Simulation summary

According to PBEsol, the platinum palladium nickel germanide PtPdNi2Ge4 (Pm) has a mean interatomic distance between germanium and its 8 nearest neighbouring atoms of 2.596 angstrom. According to LDA, GePt2Si3Zr2 (Pmm2) has a mean interatomic distance between germanium and its 8 nearest neighbouring atoms of 2.704 angstrom. At the PBEsol level, Ge3Pd4Si (Pm) shows a mean interatomic distance between germanium and its 8 nearest neighbouring atoms of 2.646 angstrom and a mean interatomic distance between silicon and its 8 nearest neighbouring atoms of 2.606 angstrom. According to PBEsol, the iridium palladium nickel germanide Ir2PdNiGe4 (Pm) has a mean interatomic distance between germanium and its 8 nearest neighbouring atoms of 2.615 angstrom.